Within RPBE//r²SCAN+rVV10, the reaction O-H* + SiMe3(NC4H8) → O-SiMe3* + pyrrolidine (first ligand exchange) on hydroxylated α-cristobalite SiO2(101) with 4.9 single silanols per nm² (1.63 nm² slab cell) (remark: r2SCAN+rVV10 missed its lab check on barriers; a higher saddle may lie on the way; a lower path may exist; includes a rearrangement after desorption) is found to have an overall energy barrier including desorption (largest rise from any state to a later one) of 0.73 eV.